DFT results

RhPtAg₂Al₄ [P4mm]
functional: PBEsol+SOC
density of states N(E) averaged over approximately E_F ± 0.2 eV: 0.349 states/eV per atom

Cu₇Ag₂ [P3̄1m], under +4.5% shear between [0001] and [11̄00]
functional: PBEsol
density of states N(E) averaged over approximately E_F ± 0.2 eV: 0.272 states/eV per atom
strain energy per atom: 4.054 meV atom⁻¹
shear stress τ: 2.095 GPa

Ba₂SnIn [Cm], -4.5% uniaxial deformation along [100], cell otherwise fixed
functional: PBEsol
remark: doubtful: it relaxed to a cell whose proportions differ from the given one's by over 8%
density of states N(E) averaged over approximately E_F ± 0.2 eV: 0.760 states/eV per atom
⟨v_F⟩: 3.302 10⁵ m/s
strain energy per atom: 12.80 meV atom⁻¹
σ_uniaxial (tensile > 0): -1.977 GPa

Pt2CoAl4 [P4/mmm]
functional: HSE06
density of states N(E) averaged over approximately E_F ± 0.2 eV: 0.221 states/eV per atom
spin polarisation in the vicinity of the Fermi level: 22.47 %
G_Hill: 71.68 GPa
modulus of elasticity (Hill average): 186.6 GPa
elastic modulus C11: 277.5 GPa
elastic modulus C12: 70.75 GPa

Sr₄Au₃Sb [I4/mmm], +1% (001) biaxial strain
functional: mTASK
density of states N(E) averaged over approximately E_F ± 0.2 eV: 0.450 states/eV per atom

NiAl₂S₄ [C2/m]
functional: r2SCAN
remark: not the ground state; doubtful
density of states N(E) averaged over approximately E_F ± 0.2 eV: 0.444 states/eV per atom

TaNb3AsP3 [Cm], at 10 GPa
functional: PBEsol
density of states N(E) averaged over approximately E_F ± 0.2 eV: 0.131 states/eV per atom

Ti₃NbMn₄ [Pmmm]
functional: r2SCAN
density of states N(E) averaged over approximately E_F ± 0.2 eV: 0.919 states/eV per atom

Pd2CoNi4 [Imm2], on the lattice of Fe2CoNi4
functional: PBEsol
density of states N(E) averaged over approximately E_F ± 0.2 eV: 1.221 states/eV per atom
spin polarisation in the vicinity of the Fermi level: -69.71 %
maximum local spin moment: 1.772 Bohr magnetons

Cu₅Zn₂Ga [I4/mmm], +2.4% [110] uniaxial strain
functional: v2-sregTM
density of states N(E) averaged over approximately E_F ± 0.2 eV: 0.275 states/eV per atom

InZrN₂ [P4/mmm], lattice fixed to that of YZrN₂
functional: rMS-RPBEl
density of states N(E) averaged over approximately E_F ± 0.2 eV: 0.292 states/eV per atom
⟨v_F⟩: 7.837 10⁵ m/s

CoCuBi3 [P63mc]
functional: SCAN+rVV10
density of states N(E) averaged over approximately E_F ± 0.2 eV: 0.764 states/eV per atom

Ti2Rh4Ni2B [I4/mmm]
functional: HSE06
density of states N(E) averaged over approximately E_F ± 0.2 eV: 0.485 states/eV per atom

TlGeP [P3m1]
functional: rSCAN
density of states N(E) averaged over approximately E_F ± 0.2 eV: 0.029 states/eV per atom

Y₈ON [C2], -1.5% (010) biaxial strain
functional: AM05
density of states N(E) averaged over approximately E_F ± 0.2 eV: 1.283 states/eV per atom

Hf₄AlC₂Se [P6̄m2], -0.75% (0001) biaxial strain
functional: r2SCAN
density of states N(E) averaged over approximately E_F ± 0.2 eV: 0.179 states/eV per atom
strain energy per atom: 1.956 meV atom⁻¹
mean in-plane normal stress in the tension-positive convention: -2.630 GPa

HfTiNbSn [P4mm], +1.6% biaxial strain in the (001) plane, other dimensions held
functional: r2SCAN+SOC
density of states N(E) averaged over approximately E_F ± 0.2 eV: 0.662 states/eV per atom
⟨v_F⟩: 3.756 10⁵ m/s
strain energy per atom: 8.571 meV atom⁻¹
mean in-plane normal stress in the tension-positive convention: 4.252 GPa

PdSn5Sb4 [I4/mmm]
functional: PBEsol
density of states N(E) averaged over approximately E_F ± 0.2 eV: 0.568 states/eV per atom

MnP-type ruthenium monophosphide, under 12 GPa
functional: optB88-vdW
density of states N(E) averaged over approximately E_F ± 0.2 eV: 0.512 states/eV per atom

HNiS₂ [Pmn2₁], lattice fixed to that of HRhS₂
functional: r2SCAN+rVV10
density of states N(E) averaged over approximately E_F ± 0.2 eV: 0.362 states/eV per atom

Pd₃Sn [P6₃/mmc]
functional: TM
density of states N(E) averaged over approximately E_F ± 0.2 eV: 0.348 states/eV per atom

Fe₂Pb [P3̄m1]
functional: TASK
density of states N(E) averaged over approximately E_F ± 0.2 eV: 0.804 states/eV per atom
spin polarisation in the vicinity of the Fermi level: -67.05 %
maximum local spin moment: 3.027 Bohr magnetons

YSi₃ [Cmcm], under 2 GPa
functional: r2SCAN+SOC
density of states N(E) averaged over approximately E_F ± 0.2 eV: 0.294 states/eV per atom

YRu₃Si₂ [P6/mmm], ε_biax = +2% in the (101̄0) plane, all other strains zero
functional: r2SCAN
remark: doubtful
density of states N(E) averaged over approximately E_F ± 0.2 eV: 0.921 states/eV per atom

Sc₂ZrCo₃ [P4/mmm]
functional: HSEsol
remark: doubtful
density of states N(E) averaged over approximately E_F ± 0.2 eV: 0.318 states/eV per atom
spin polarisation in the vicinity of the Fermi level: 35.28 %

Hf₂Nb₂C₃ [C2/m]
functional: LDA
density of states N(E) averaged over approximately E_F ± 0.2 eV: 0.307 states/eV per atom

Ni₃AuC [Pm3̄m], lattice fixed to that of Ni₃AuO
functional: WC
density of states N(E) averaged over approximately E_F ± 0.2 eV: 1.054 states/eV per atom
maximum local spin moment: 0.000 Bohr magnetons

Sc₂TeS [R3̄m], lattice fixed to that of Y₂TeS
functional: PBEsol
density of states N(E) averaged over approximately E_F ± 0.2 eV: 0.534 states/eV per atom
⟨v_F⟩: 2.375 10⁵ m/s

MoPt [Pmma], +1% uniaxial deformation along [100], cell otherwise fixed
functional: PBEsol
density of states N(E) averaged over approximately E_F ± 0.2 eV: 0.745 states/eV per atom
⟨v_F⟩: 3.732 10⁵ m/s
strain energy per atom: 2.704 meV atom⁻¹
σ_uniaxial (tensile > 0): 5.738 GPa

Ta7W [R-3m]
functional: HSE06
density of states N(E) averaged over approximately E_F ± 0.2 eV: 0.862 states/eV per atom

Ti2InN [R3m]
functional: LDA
density of states N(E) averaged over approximately E_F ± 0.2 eV: 0.587 states/eV per atom
⟨v_F⟩: 2.555 10⁵ m/s

Ta₆AlGaP [P6̄]
functional: HSE06
density of states N(E) averaged over approximately E_F ± 0.2 eV: 0.348 states/eV per atom